Computed values

rock-salt MgO, complex formed by a B substitutional on Mg and a B substitutional on Mg, charge +2, Ci symmetry, local vibrational mode: the 5th highest of 8, mostly of atoms other than the defect's B and B by r²SCAN -> proportion of the vibrational mode's kinetic energy carried by an O neighbour 1.42 Å away from the B of the defect (greater share of 2 such neighbours) 0.16, proportion of the vibrational mode's kinetic energy carried by an O neighbour 1.41 Å away from the B of the defect (greater share of 2 such neighbours) 0.16, proportion of the vibrational mode's kinetic energy carried by an O neighbour 1.42 Å away from the B of the defect (lesser share of 2 such neighbours) 0.16, proportion of the vibrational mode's kinetic energy carried by an O neighbour 1.41 Å away from the B of the defect (lesser share of 2 such neighbours) 0.15, proportion of the vibrational mode's kinetic energy carried by an O neighbour 1.38 Å away from the B of the defect (greater share of 2 such neighbours) 0.15, proportion of the vibrational mode's kinetic energy carried by an O neighbour 1.38 Å away from the B of the defect (lesser share of 2 such neighbours) 0.15
2H-AlN, complex formed by the N self-interstitial and the N self-interstitial, charge +2, Cs symmetry, local vibrational mode: the 2nd highest of 4, shared by the defect's N and N by r²SCAN -> KE(N)/KE(mode) for one of the defect's two N atoms 0.56, mode kinetic energy fraction on the second of the defect's two N atoms 0.23, mode kinetic energy fraction on N at 1.34 Å from the defect's N 0.17, mode kinetic energy fraction on N at 1.37 Å from the defect's N 0.03, polar angle θ of the displacement relative to c (one N of the two in the defect) 89 °
beta-Si$_{3}$N$_{4}$, complex formed by a Ge substitutional on Si and a Mg substitutional on Si, charge -1, Cs symmetry, local vibrational mode: the highest of 2, mostly of atoms other than the defect's Mg by r²SCAN -> normalized kinetic energy distribution (KED) weight in the mode for a neighboring N atom 1.91 Å away from the defect's Mg 0.41, normalized kinetic energy distribution (KED) weight in the mode for a neighboring N atom 1.92 Å away from the defect's Mg 0.33
diamond-cubic Ge [Fd-3m], C on Ge's site next to a vacancy of Ge, at the measured lattice, charge -2, C3v symmetry, local vibrational mode: the only one, 2-fold degenerate by r²SCAN -> fractional contribution of the defect's carbon atom to the kinetic energy of the mode 0.93, mode KE fraction on one Ge at 1.98 Å from defect C (max. of 3 values) 0.02, kinetic energy fraction of the mode localized on the 2nd largest contributor of the 3 Ge neighbors at 1.98 Å from the defect C 0.02, mode KE fraction on one Ge at 1.98 Å from defect C (3rd highest of 3 values) 0.02
HfZrO$_{4}$ (hafnium zirconium oxide) [No. 7], complex formed by a Sc substitutional on Hf and a Si substitutional on Hf, polar orthorhombic phase, Hf and Zr in alternate (001) planes, charge -1, C1 symmetry, local vibrational mode: the highest of 3, mainly a stretch of O-Si by r²SCAN (remark: the structure may be metastable in r2SCAN) -> normalized kinetic energy distribution (KED) weight in the mode for a neighboring O atom 1.67 Å away from the defect's Si 0.56, normalized kinetic energy distribution (KED) weight in the mode for a neighboring O atom 1.69 Å away from the defect's Si 0.20, fractional contribution of the defect's silicon atom to the kinetic energy of the mode 0.18
wurtzite GaN, complex formed by a B substitutional on Ga and a Cd substitutional on Ga, charge -1, C1 symmetry, local vibrational mode: the highest of 7, mainly a stretch of N-B by r²SCAN -> fractional contribution of the defect's boron atom to the kinetic energy of the mode 0.52, normalized kinetic energy distribution (KED) weight in the mode for a neighboring N atom 1.57 Å away from the defect's B 0.27, normalized kinetic energy distribution (KED) weight in the mode for a neighboring N atom 1.71 Å away from the defect's B 0.04, normalized kinetic energy distribution (KED) weight in the mode for a neighboring N atom 1.69 Å away from the defect's B 0.04, normalized kinetic energy distribution (KED) weight in the mode for a neighboring N atom 1.65 Å away from the defect's B 0.04, tilt of the defect B atom's oscillation direction away from the c-axis 71 °
molybdenite (MoS$_{2}$) [No. 194], complex formed by a Cl substitutional on S and an O substitutional on S, 2H polytype, at the measured lattice, charge +1, C3v symmetry, local vibrational mode: the 3rd highest of 3, mostly of atoms other than the defect's O, in a phonon gap by r²SCAN -> mode KE fraction on one Mo at 2.05 Å from defect O (max. of 3 values) 0.17, kinetic energy fraction of the mode localized on the 2nd largest contributor of the 3 Mo neighbors at 2.05 Å from the defect O 0.17, mode KE fraction on one Mo at 2.05 Å from defect O (3rd highest of 3 values) 0.15, squared amplitude of the normalized mass-weighted eigenvector on a Cl atom close to the defect 0.05
monoclinic ZrO$_{2}$, complex formed by a Si substitutional on Zr and the O self-interstitial, charge +1, at a 3-fold site of O, C1 symmetry, local vibrational mode: the only one, mainly a stretch of O-O by r²SCAN -> fractional contribution of the defect's oxygen atom to the kinetic energy of the mode 0.49, mode kinetic energy fraction on O at 1.35 Å from the defect's O 0.49